When NH2 adsorbed on Mo(110) precovered with 1.7 PhEt per nm² (1.75 nm² cell, PhEt: ethylbenzene) is calculated with rev-vdW-DF2 (remark: this method missed its lab check on clean surfaces; the search may have missed a lower arrangement of the layer; the clean surface's cell may differ in width), the shift in adsorption energy vs. the clean surface (positive if weaker) is 0.13 eV.
When RuCl2(CO) on N-precovered Ru(0001) (5.9 N/nm²) (1.02 nm² cell) is calculated with RPBE//rev-vdW-DF2 (remark: the same calculation in rev-vdW-DF2 missed its lab check on clean surfaces; the layer rearranges into a higher form than its reference, and a lower one may exist; an adsorbed state may be short-lived), the shift in adsorption energy vs. the clean surface (positive if weaker) is 1.04 eV.